Calculated properties

| crystal | case | theory | remark | result |
|---|---|---|---|---|
| thermal atomic layer deposition of Mo on Mo(321) from MoOCl4 and Si2H6, with MoOCl4 dosed first | doses: 10 Pa for 2 s then 100 Pa for 10 s, with 5 s purges | a mean-field microkinetic model on RPBE//rev-vdW-DF2 (worse than guessing on published processes) | this model missed its lab check; every site acts as a step edge in the model; saturation is unsure, as dense layers rebuild the surface; no growth of Mo, with solid SiO2 favoured; that may be false, as this functional puts deposition too far uphill; the outcome rests on a by-product's vapour pressure, which is very unsure; the cycles swing, perhaps falsely, and their mean is taken | net Mo atom uptake per ALD cycle at 300 °C 0.00 atoms/nm² |
| thermal ALD of MoSi2 on Si-terminated hexagonal MoSi2(10-11) from MoF6, then Si3H8 | doses: 10 Pa for 2 s then 100 Pa for 10 s, with 5 s purges | a mean-field microkinetic model on r²SCAN+rVV10//rev-vdW-DF2 (worse than guessing on published processes) | this model missed its lab check; some by-products' volatility is assumed; saturation is unsure, as dense layers rebuild the surface; self-limited growth; the amount may depend on the film's assumed reach; the outcome rests on a by-product's vapour pressure, which is very unsure | net Mo atom uptake per ALD cycle at 200 °C 4.8 atoms/nm²; net Si atom uptake per ALD cycle at 200 °C 9.6 atoms/nm² |